Simulation summary

Au₄Pd₃Ta₂ (C2/m, monoclinic) by PBEsol → wavenumber of the lowest-lying optical phonon at the Brillouin zone centre (negative if imaginary) 69.98 cm^-1